Computed values

At the HSE06 on r²SCAN geometries level, a primary knock-on aluminum atom in Al2 O3 (corundum structure, bonded to 6 O, 190-atom cell at 0 K, kicked about 3° off the line of one of its bonds, away from that neighbour, 14° from pointing at a bonded neighbour, 61° from the c axis, on a line that passes 0.5 Å from the O atom 1.9 Å ahead, one trajectory after a recoil of 29.7 eV) (remark: not checked against measurements) shows an energy stored in the relaxed damage of 11.23 eV.